[GGA-PBEsol] H–Si(100)(2×1) with one Si–H bond per dimer atom, band of the antisymmetric C-H stretch of CH3 bonded to N (the lower in wavenumber of 2 such; 5 modes per cell) at the reacting site after the step Si-H* + HfCp(NMe2)3 → Si-Hf(C5H5)(NMe2)2* + HNMe2, 1.2 nm² cell (remark: not checked against measurements; the product may have lower forms; rough, from few k-points): infrared intensity (per cell, summed over both in-plane directions) = 210 km/mol